Simulation summary

Within DFT (r2SCAN), LaCoSb (Cmcm) is found to have a largest spin magnetic moment in an atom-centered sphere of 1.58 μ_B.